First-principles data

formula  symmetry  system  method  result
Mg1 Zn8  No. 139  -  r²SCAN  second-order elastic constant C11 89.4 GPa; second-order elastic constant C12 86.0 GPa; second-order elastic constant C13 60.8 GPa; second-order elastic constant C33 120 GPa; second-order elastic constant C44 11.5 GPa; second-order elastic constant C66 33.1 GPa
O26 Si4 Sr3 Ta6  No. 189  -  r²SCAN  main component V_zz of the EFG tensor at Sr -1.32 ×10²¹ V/m²; η_Q(Sr) 0.27; absolute value of eQV_zz/h at the strontium nucleus 9.76 MHz; highest Sr NQR frequency 1.62 MHz; main component V_zz of the EFG tensor at Ta -22.1 ×10²¹ V/m²; η_Q(Ta) 0.20
Li5 Sc1 Sn6  No. 10  recoil-free γ-ray resonance absorption by tin-119  r²SCAN  mean IS (vs. CaSnO₃ or SnO₂) 2.28 mm/s
Al1 La1 Pt2  No. 62  -  r²SCAN  ω_p 3.21 eV; root-mean-square Fermi velocity 3.94 ×10⁵ m/s; resistivity–mean free path product (ρλ) 20.3 ×10⁻¹⁶ Ω m²; ħω_p,min 2.87 eV; maximum plasma energy ħω_p 3.62 eV; resistivity–mean free path product along the best axis 16.3 ×10⁻¹⁶ Ω m²